DFT results

orthorhombic Na2AgF3 (Immm, #71)
functional: HSE06
calculated electronic band gap: 3.32 eV

Al3NPAs (Imm2), -2% biaxial strain in the (001) plane
functional: vdW-DF3-opt2
volume per atom: 17.0 A^3/atom

monoclinic AgLiCdO2 (C2/m, #12)
functional: PBEsol
lowest optical phonon frequency at Γ (imaginary shown as negative): -62.54 1/cm

VRh (Cmmm), +4.5% biaxial strain in the (100) plane
functional: r2SCAN
maximum first-shell bond length around vanadium: 2.913 Å
lattice strain Δd/d_0 of the (100) planes: -3.724 %

tetragonal SrPb2Bi (P4/mmm, #123)
functional: sX-LDA
remark: doubtful
DOS within ~0.2 eV of E_F: 0.520 states/eV per atom

tetragonal PdNi2Tl (P4/mmm, #123)
functional: HSE06
remark: doubtful
enthalpy of formation: -0.12 eV/atom

zinc-blende BeS (F-43m), +1.5% biaxial strain in the (001) plane
functional: r2SCAN
density ρ: 2.317 g/cm³
mean nearest-neighbour distance: 2.123 Å
d_min(Be–first shell): 2.123 Å
maximum first-shell bond length around beryllium: 2.123 Å
lattice strain Δd/d_0 of the (001) planes: -1.201 %
experiment: unstrained BeS (F-43m): density = 2.4 g/cm³ (298 K)

rhombohedral ordered Sr0.5Ca0.5O (R-3m, #166)
functional: PBEsol
electron effective mass: 0.52 m₀

Rb2LaBiS4 (P2/m)
functional: PBEsol
incompressibility: 41 GPa

cubic CuZn3Te4 (P-43m, #215), biaxially strained by -1% in the (110) plane
functional: PBEsol
DOS within ~0.2 eV of E_F: 0.458 states/eV per atom
energy relative to the unstrained structure: 1.331 meV atom⁻¹
average in-plane normal stress (+ tensile, − compressive): -0.830 GPa

orthorhombic Ti4Ta4SiGe3 (Amm2, #38), biaxially strained by +2.4% in the (100) plane
functional: PBEsol
calculated electronic band gap: 0.00 eV

hexagonal ordered Cd0.5Hg0.5O (P63/mmc, #194)
functional: r2SCAN+D3(BJ)-ATM
remark: without LO-TO splitting
highest Γ-point phonon frequency: 729 1/cm